crystal, symmetry, system, functional, remark, result
BeCu, Pm-3m, "APB on (112), rigid-body shift (1/2)[11-1]", r2SCAN meta-GGA, this method missed its lab check, planar fault energy 339 mJ/m²
low-density amorphous InGaZnO4 (4.75 g/cm³), -, "O atom (bonded to 1 In and 3 Ga; 3.86 Å from the defect) at interstitial H (charge -1; as a hydroxyl; nearest metals Ga at 2.5 Å, Zn at 2.7 Å, In at 2.8 Å, In at 3.1 Å and In at 3.1 Å)", r2SCAN meta-GGA, "such values missed their lab check; a learned potential made the glass; metals trap two of the electrons, and in HSE06 such forms are almost never as stable as charge +1; includes a lasting rearrangement of the glass", NQCC C_Q for ¹⁷O 3.06 MHz; EFG tensor asymmetry 0.89
amorphous indium-gallium oxide (1:5 In:Ga), -, "O atom (bonded to 3 Ga; 3.55 Å from the defect) at interstitial H (charge -1; as a hydroxyl; nearest metals Ga at 2.5 Å, Ga at 2.5 Å, Ga at 2.7 Å, Ga at 3.0 Å and Ga at 3.1 Å)", r2SCAN meta-GGA, "not checked against measurements; a learned potential made the glass; metals trap two of the electrons, and in HSE06 such forms are almost never as stable as charge +1; includes a lasting rearrangement of the glass; without the cell's charged background, about 0.2 eV higher per unit of positive charge; with the core hole its sign may differ", O 1s BE shift (initial state only) vs. mean O BE of the defect-free film 1.04 eV; change in the atom's initial-state O 1s binding energy on introducing the defect -0.09 eV
bare Cu(110), -, surface Cu atom (bonded to 11 Cu; 1.1 Å below the surface's top heavy atom; one of 12 alike), RPBE ΔSCF on r²SCAN+rVV10 geometries, -, "Cu 2p3/2 BE (vs. E_F, one-point calibration to experiment) 932.72 eV; Cu 2p3/2 CLS relative to the substrate component -0.09 eV"
aqueous-phase H3PO4 attack that cleaves the Zr–O bond of the Zr-silicate model cluster Zr(OH)3-OSi(OH)3, -, "extra explicit H2O: 3, etchant: 1 mol/L, path: alternative to lowest found, mechanism: metal binds incoming group first", ωB97M-V/SMD//B3LYP-D4, "this method missed its lab check; the metal has fewer neighbors than in many solids, so may react far more easily than its film; the metal may hold too few waters; ωB97M-V's barriers on metals are below measured ones; forms with a further bridge, which can be much lower, were left out", "ΔG‡(25 °C, largest rise from reactants or any earlier minimum) 51.0 kJ/mol"
amorphous indium-zinc oxide (5:1 In:Zn), -, "O atom (bonded to 3 In and 1 Zn; 3.20 Å from the defect) at an O vacancy holding two H (charge +2; as one H on metal and a hydroxyl; the missing O was bonded to 4 In and 1 Zn; nearest metals Zn at 2.0 Å, In at 2.3 Å, In at 2.6 Å, In at 2.7 Å and In at 2.8 Å)", HSE06 on r²SCAN geometries, such values missed their lab check; a learned potential made the glass, NQCC C_Q for ¹⁷O -3.21 MHz
low quartz (SiO2), -, "B atom occupying a Si lattice site adjacent to an O vacancy defect, charge 0, spin 1/2, about C1 symmetry, nucleus: O with 1 B at 1.36 Å and 1 Si at 1.62 Å, 3.55 Å from the atom with the most spin", HSE06 hybrid DFT, -, isotropic ¹⁷O HFCC -6.70 MHz; A_dip(¹⁷O) (A∥ = A_iso + 2A_dip) -1.52 MHz; C_Q(¹⁷O) -5.85 MHz; asymmetry parameter of the electric-field-gradient (EFG) tensor 0.39; atomic spin population (Voronoi partitioning) 0.016 electrons; net s-electron spin within the atom's projector augmented-wave sphere 0.001 electrons
pristine RuAl (110) facet, -, "Ti atom (bonded to 4 N, and to Al of the surface) of intact adsorbed Ti(NMe2)4, adsorbed at an areal density of 1.00/nm²", r²SCAN+rVV10, -, d_min(Ti–N) 1.95 Å; maximum bond distance r_max(Ti–N) 2.06 Å; length of the Ti-Al bond to the substrate 3.01 Å; z coordinate relative to the highest non-hydrogen atom of the slab without adsorbate 2.7 Å
clean Ge(001) 2×1, -, "reaction SiH4(g) → SiH3* + H* (dissociative adsorption) at neighbouring atoms of two dimers in one row (bare Ge and bare Ge), 2.56 nm² surface cell", rev-vdW-DF2//r²SCAN+rVV10, r2SCAN+rVV10 missed its lab check on barriers; a lower path may exist, "activation energy with respect to the adsorbed reactant 0.62 eV; relative energy of the transition state (zero = separated reactants) 0.33 eV; reverse activation energy 1.31 eV; E_a,overall (largest energy increase from any state to a later one) 0.62 eV"
gas-phase dissociative ionization e⁻ + InCl(NMe2)2 → InCl(NMe2) + NMe2⁺ + 2 e⁻, -, -, r²SCAN-D4//ωB97X-D3(BJ), "not checked against measurements; a ground state's spin is unsure; the ion is taken intact, though it has a lower isomer", thermodynamic threshold (T = 0 K) 10.45 eV
(0001)-oriented β-Si3N4 with 6.0 NH2 and 6.0 NH surface species per nm², -, "band of the antisymmetric N-H stretch of weakly hydrogen-bonded NH2 bonded to Si (2 modes per cell) at the reacting site after the step N-H* + Hf(MeCp)2Me(OMe) → N-Hf(MeCp)2(OMe)* + CH4, cell area 1.5 nm²", DFT (PBEsol), such values missed their lab check in r2SCAN+rVV10; the product may have lower forms, intensity-weighted mean harmonic frequency 3490 cm-1
clean (110) facet of Mo, -, "1,3-diisopropylimidazol-2-ylidene adsorbed, 1.12 nm² supercell", transition-state theory on optB88-vdW//r²SCAN+rVV10, not checked against measurements, Arrhenius E_des for intact molecular desorption at 250 °C 3.45 eV; common logarithm of k_des in s⁻¹ for the molecularly adsorbed species leaving intact at 150 °C -21.7; common logarithm of k_des in s⁻¹ for the molecularly adsorbed species leaving intact at 250 °C -13.8; common logarithm of k_des in s⁻¹ for the molecularly adsorbed species leaving intact at 350 °C -8.5; common logarithm of k_des in s⁻¹ for the molecularly adsorbed species leaving intact at 450 °C -4.7
"N2 on hydroxylated m-HfO2 (-111) with 2.3 on-top OH, 2.3 bridging OH and 2.3 co-adsorbed H2O molecules per nm²", -, "adsorbed without dissociation, 0.76/nm²", RPBE-D3//r²SCAN+rVV10, not checked against measurements, "adsorption energy, negative when adsorption is favourable -0.15 eV"
Hf0.5Zr0.5O2:Sr (3.12 cat%) in the monoclinic P21/c phase with compensating V_O on 1.56% of sites, -, "-1% biaxial strain relative to the polar phase's (111) plane, lowest-energy orientation for this phase, one Zr16Hf15SrO63 SQS cell", DFT (PBEsol), not checked against measurements; the monoclinic phase is strongly distorted, "orientationally averaged static dielectric constant, clamped cell 24.9; strain-clamped static permittivity along the film normal, long axis at ~55° and twofold axis at ~55° to the normal, normal within its acute angle 23.3; tr(ε_∞)/3 5.07; smallest principal component of the clamped static dielectric tensor 17.5; second-largest principal static permittivity at constant strain 23.8; highest principal static relative permittivity at constant strain 33.3"
"reaction [ReO2Cl2(OH)(H2O)] (distorted octahedral, S = 0) → [ReO2Cl2(OH)] (trigonal bipyramidal, S = 0) in water", -, reaction balanced with liquid water, r²SCAN-D4/SMD//B3LYP-D4 with no outer waters, not checked against measurements, change in standard Gibbs free energy at 25 °C 22.0 kJ/mol
the gas-phase dissociation SiI(NMe2)2 → Si(NMe2)2 + I, -, -, B2GP-PLYP-D3(BJ)//ωB97X-D3(BJ), not checked against measurements, BDE(0 K) 1.55 eV
homogeneous gas reaction in which IrCl(CO)3 oxidatively adds HCl to afford IrHCl2(CO)3, -, -, transition-state theory with Eckart tunneling on PW6B95-D3(BJ)//ωB97X-D3(BJ), the same calculation in ωB97M-V missed its lab check on rates; may be far slower at low pressure, "log10 k at 100 °C (high-pressure limit, k in cm³ molecule⁻¹ s⁻¹) -26.2; log10 k at 200 °C (high-pressure limit, k in cm³ molecule⁻¹ s⁻¹) -23.5; log10 k at 300 °C (high-pressure limit, k in cm³ molecule⁻¹ s⁻¹) -21.7; log10 k at 400 °C (high-pressure limit, k in cm³ molecule⁻¹ s⁻¹) -20.4"
NiF3, R-3, -, rev-vdW-DF2, not checked against measurements; open d shells are described poorly without a U, "Δ_fH at T = 298 K, harmonic, referenced to Ni(s) + F2(g) at p(F2) = 1 bar -1.653 eV atom⁻¹"
rutile SnO2, P42/mnm, "interstitial Mg (Mg_i) diffusion, path: the lowest for long-range travel along one line, charge +2", HSE06 hybrid DFT, not checked against measurements, "lowest principal component of the activation elastic dipole tensor, transition state minus the orientation average of the ground state (positive if the crystal expands) 2.5 eV; intermediate principal component of the activation elastic dipole, saddle point minus orientation-averaged ground state (positive if it expands the crystal) 2.5 eV; maximum eigenvalue of the elastic dipole difference P_saddle − ⟨P_gs⟩, with ⟨ ⟩ the average over orientations (positive = expansive) 2.6 eV"
reaction AlH(CH3)2F* + IrF5* → Ir(CH3)F5* + AlH(CH3)F* on the Al/Ir-terminated IrAl(110) surface, -, -, rev-vdW-DF2, "this method missed its lab check; a bond is so stretched that an adsorbate may be little more than its pieces; the barrier may be far too high, as the path may not begin at the reactant's lowest pose; only an estimate, as no saddle converged", activation energy relative to the separately adsorbed reactants 1.99 eV
clean (0001) facet of Ru, -, "reaction MoCl5 → MoCl4* + Cl* at a full inhibitor layer of pyridine (bound by pyridine → pyridine*; 2.5 per nm²), cell footprint 1.57 nm², gas pressure set to 10 Pa", transition-state theory on r²SCAN+rVV10, "not checked against measurements; includes a rearrangement of the surface; the inhibitors move aside, over an unknown barrier; with estimated vibrations", log10 of the reverse rate constant in s⁻¹ at 400 °C 10.3; log10 of the reaction probability at 400 °C 0.0
gaseous TiCpF2, -, name: (cyclopentadienyl)difluorotitanium, ωB97M-V//ωB97X-D3(BJ), not checked against measurements; spin-contaminated, vertical electron affinity (VEA) 0.30 eV
SiO2/Si3N4 interface, -, "O vacancy (charge 0; 4.0 Å into the amorphous SiO2 from the interface; nearest its centre are Si at 1.3 Å, Si at 1.4 Å and O at 2.1 Å) in a stack", PBEsol on HSE06 geometries, atoms' shifts narrowly missed their lab check; one small model of the interface, initial-state shift in the 1s binding energy of one oxygen atom caused by the defect centered 2.6 Å away -0.08 eV; initial-state shift in the 1s binding energy of one oxygen atom caused by the defect centered 2.7 Å away -0.10 eV; initial-state shift in the 2p binding energy of one silicon atom caused by the defect centered 3.3 Å away -0.02 eV; initial-state shift in the 1s binding energy of one oxygen atom caused by the defect centered 3.3 Å away -0.05 eV; initial-state shift in the 2p binding energy of one silicon atom caused by the defect centered 3.7 Å away 0.06 eV; defect-induced initial-state Si 2p binding-energy shift for one atom 3.9 Å from the defect center (lower-valued of 2 site types at that distance) -0.01 eV
amorphous oxide with a metal composition of In:Ga:Zn = 10:1:1, -, metal atom (of those within 4 Å) whose 1s level changes most at interstitial H (charge +1), HSE06 ΔSCF on r²SCAN geometries, "not checked against measurements; a learned potential made the glass; without the cell's charged background, about 0.2 eV higher per unit of positive charge; some sites aren't minima in HSE06; some sites include a lasting rearrangement of the glass", In 3d ⟨ΔE_b⟩ over 10 In sites (zero at the mean In binding energy of the film without defects) 0.19 eV; lowest In 3d binding energy shift among 10 In sites with respect to the In average in the defect-free film -0.31 eV; In 3d BE shift vs. the defect-free film's In mean (highest of 10 sites occupied by In) 0.62 eV; mean In 3d binding energy of the 3 sites bound to 5 O minus that of all In atoms in the defect-free film 0.36 eV; mean In 3d binding energy of the 6 sites bound to 6 O minus that of all In atoms in the defect-free film 0.09 eV